DFT results

formula; system; method; remark; energy of adsorption of the unreacted species (exothermic taken as negative) [eV]; overall reaction energy ΔE (isolated reactants → isolated products) [eV]; reaction energy from isolated reactants to adsorbed products (before desorption) [eV]; ΔE_des (gaseous product) [eV]
OH-terminated α-cristobalite SiO2(101) with 4.9 OH nm⁻² as single silanols; "reaction O-AlCl(OH)* + H2O → O-Al(OH)2* + HCl (co-reactant's ligand exchange; following O-H* + AlCl3 → O-AlCl2* + HCl and then O-AlCl2* + H2O → O-AlCl(OH)* + HCl; the grafted Al is bonded to one O and one OH of the surface), calculated in a cell of 1.63 square nanometers"; r2SCAN+rVV10; not checked against measurements; -0.99; 0.34; -0.24; 0.58